r2SCAN on HSE06 geometries gives a substitutional Cr dopant in α-germanium (at the measured lattice, charge -1, spin 3/2, about C3v symmetry, nucleus: Ge with 4 Ge at 2.43 to 2.46 Å, 3.96 Å from the atom with the most spin, mean of 3 alike) (remark: may be spin-contaminated; sensitive to the k-mesh; rough, as it's sensitive to the k-mesh; the isotropic part lacks core polarization) an isotropic component of the germanium-73 hyperfine tensor of -2.97 MHz and a uniaxial part (A∥ − A_iso)/2 of the Ge-73 hyperfine tensor of 0.11 MHz.